DFT results

AlTiO3 (No. 161), (11-20) face, 4.9 Å thin film
functional: LDA
average nearest-neighbor distance ⟨d_NN⟩: 1.828 Å
film thickness t from the outermost nuclear positions: 3.991 Å
minimum distance between any two atoms: 1.779 Å

GaScO3 (No. 12), (100) face, 18.8 Å thin film
functional: PBEsol
average nearest-neighbor distance ⟨d_NN⟩: 1.886 Å
film thickness t from the outermost nuclear positions: 16.65 Å
minimum distance between any two atoms: 1.823 Å

ordered Hf0.25Ti0.75N (No. 12), (010) face, 7.6 Å thin film
functional: PBEsol
average nearest-neighbor distance ⟨d_NN⟩: 2.022 Å
film thickness t from the outermost nuclear positions: 6.074 Å
minimum distance between any two atoms: 1.943 Å

MgZnSSe (P3m1), (11-20) surface, 8.1 Å film
functional: PBE
average nearest-neighbor distance ⟨d_NN⟩: 2.385 Å
film thickness t from the outermost nuclear positions: 6.752 Å
minimum distance between any two atoms: 2.290 Å

LiBO2 (No. 14), (010) face, 4.4 Å thin film
functional: r2SCAN
average nearest-neighbor distance ⟨d_NN⟩: 1.399 Å
film thickness t from the outermost nuclear positions: 3.060 Å
minimum distance between any two atoms: 1.242 Å

TiNiSi-type CoMnSi, (010) face, 3.6 Å thin film
functional: PBEsol
average nearest-neighbor distance ⟨d_NN⟩: 2.342 Å
film thickness t from the outermost nuclear positions: 2.178 Å
minimum distance between any two atoms: 2.323 Å

Ru3Cu (No. 221), (111) face, 8.6 Å thin film
functional: PBEsol
average nearest-neighbor distance ⟨d_NN⟩: 2.560 Å
film thickness t from the outermost nuclear positions: 6.550 Å
minimum distance between any two atoms: 2.537 Å

ScInN2 (C2/m), (100) surface, 14.5 Å film
functional: PBEsol
average nearest-neighbor distance ⟨d_NN⟩: 2.200 Å
film thickness t from the outermost nuclear positions: 12.87 Å
minimum distance between any two atoms: 2.072 Å

Gd2O2Se (No. 164), (10-11) face, 6.0 Å thin film
functional: PBEsol
average nearest-neighbor distance ⟨d_NN⟩: 2.265 Å
film thickness t from the outermost nuclear positions: 4.569 Å
minimum distance between any two atoms: 2.095 Å

tungstenite (WS2) (No. 194), two-dimensional crystal, number of layers: 4
functional: rev-vdW-DF2
average nearest-neighbor distance ⟨d_NN⟩: 2.416 Å
geometric thickness (center to center of the outermost atoms): 21.80 Å
average interlayer distance d: 6.216 Å

ZnCd2Te3 (No. 119), (100) face, 9.1 Å thin film
functional: PBE
average nearest-neighbor distance ⟨d_NN⟩: 2.725 Å
film thickness t from the outermost nuclear positions: 7.389 Å
minimum distance between any two atoms: 2.624 Å

Sn4C3Ge (R3m), (11-20) surface, 9.4 Å film
functional: PBE
average nearest-neighbor distance ⟨d_NN⟩: 2.244 Å
film thickness t from the outermost nuclear positions: 9.377 Å
minimum distance between any two atoms: 2.112 Å

AlInAsSb (No. 17), (110) face, 4.4 Å thin film
functional: PBE
average nearest-neighbor distance ⟨d_NN⟩: 2.552 Å
film thickness t from the outermost nuclear positions: 3.083 Å
minimum distance between any two atoms: 2.425 Å

MoTaGe2Si2, slab model of the (100) surface, film thickness ~8 Å, plane indexed on the ordered lattice, C replacing the outermost Ge atoms
functional: PBEsol
average nearest-neighbor distance ⟨d_NN⟩: 2.238 Å
geometric thickness (center to center of the outermost atoms): 6.464 Å
distance from a substituted site to the nearest host atom in the film: 1.978 Å

W2C (No. 60), (010) face, 6.0 Å thin film
functional: PBEsol
average nearest-neighbor distance ⟨d_NN⟩: 2.069 Å
film thickness t from the outermost nuclear positions: 4.666 Å
minimum distance between any two atoms: 2.037 Å

MnTe (No. 194), (11-20) face, 6.1 Å thin film
functional: LDA
average nearest-neighbor distance ⟨d_NN⟩: 2.536 Å
film thickness t from the outermost nuclear positions: 4.263 Å
minimum distance between any two atoms: 2.505 Å

MoNbN2 (No. 194), (11-20) face, 7.2 Å thin film
functional: PBE
average nearest-neighbor distance ⟨d_NN⟩: 2.112 Å
film thickness t from the outermost nuclear positions: 5.588 Å
minimum distance between any two atoms: 2.027 Å

bcc Au, (111) face, 12.4 Å thin film
functional: PBE
average nearest-neighbor distance ⟨d_NN⟩: 2.770 Å
film thickness t from the outermost nuclear positions: 10.96 Å
minimum distance between any two atoms: 2.725 Å

LaAuO2 (R-3m), (11-20) surface, 3.9 Å film
functional: PBE
average nearest-neighbor distance ⟨d_NN⟩: 2.066 Å
film thickness t from the outermost nuclear positions: 1.899 Å
minimum distance between any two atoms: 2.001 Å

VTiN2 (No. 123), (110) face, 6.2 Å thin film
functional: PBEsol
average nearest-neighbor distance ⟨d_NN⟩: 2.002 Å
film thickness t from the outermost nuclear positions: 4.305 Å
minimum distance between any two atoms: 1.893 Å

MgSiN2 (No. 156), (11-20) face, 4.6 Å thin film
functional: PBEsol
average nearest-neighbor distance ⟨d_NN⟩: 1.769 Å
film thickness t from the outermost nuclear positions: 3.515 Å
minimum distance between any two atoms: 1.635 Å

Ti5C2N3 (C2/m), (100) surface, 8.7 Å film
functional: PBE
average nearest-neighbor distance ⟨d_NN⟩: 2.012 Å
film thickness t from the outermost nuclear positions: 7.600 Å
minimum distance between any two atoms: 1.925 Å

PtPdSi2 (Pmc21), (010) surface, 18.0 Å film
functional: PBEsol
average nearest-neighbor distance ⟨d_NN⟩: 2.406 Å
film thickness t from the outermost nuclear positions: 16.75 Å
minimum distance between any two atoms: 2.365 Å

CaLi2GeO4 (No. 121), (100) face, 5.1 Å thin film
functional: PBEsol
average nearest-neighbor distance ⟨d_NN⟩: 1.859 Å
film thickness t from the outermost nuclear positions: 4.486 Å
minimum distance between any two atoms: 1.743 Å

Rh5Ir (No. 12), (100) face, 6.6 Å thin film
functional: PBE
average nearest-neighbor distance ⟨d_NN⟩: 2.662 Å
film thickness t from the outermost nuclear positions: 4.323 Å
minimum distance between any two atoms: 2.658 Å

Ti3O5, (001) film, about 10 Å thick, with W for the outermost Ti
functional: PBEsol
average nearest-neighbor distance ⟨d_NN⟩: 1.881 Å
geometric thickness (center to center of the outermost atoms): 8.541 Å
distance from a substituted site to the nearest host atom in the film: 1.808 Å

Be2K2AsP (No. 187), (11-20) face, 3.8 Å thin film
functional: PBEsol
average nearest-neighbor distance ⟨d_NN⟩: 2.387 Å
film thickness t from the outermost nuclear positions: 2.883 Å
minimum distance between any two atoms: 1.982 Å

CoHfSi (No. 216), (110) face, 6.1 Å thin film
functional: PBEsol
average nearest-neighbor distance ⟨d_NN⟩: 2.339 Å
film thickness t from the outermost nuclear positions: 4.046 Å
minimum distance between any two atoms: 2.311 Å

PbCsBr3 (No. 140), (100) face, 4.1 Å thin film
functional: PBEsol
average nearest-neighbor distance ⟨d_NN⟩: 3.027 Å
film thickness t from the outermost nuclear positions: 2.606 Å
minimum distance between any two atoms: 2.857 Å

InSc2N3 (No. 164), (10-10) face, 11.1 Å thin film
functional: r2SCAN
average nearest-neighbor distance ⟨d_NN⟩: 2.126 Å
film thickness t from the outermost nuclear positions: 10.08 Å
minimum distance between any two atoms: 1.997 Å

PbBr2 (No. 166), two-dimensional crystal, number of layers: 2
functional: rVV10
average nearest-neighbor distance ⟨d_NN⟩: 3.082 Å
geometric thickness (center to center of the outermost atoms): 9.722 Å
average interlayer distance d: 6.288 Å

ordered Mg0.75Zn0.25O (No. 123), (110) face, 6.3 Å thin film
functional: PBEsol
average nearest-neighbor distance ⟨d_NN⟩: 2.097 Å
film thickness t from the outermost nuclear positions: 4.367 Å
minimum distance between any two atoms: 2.077 Å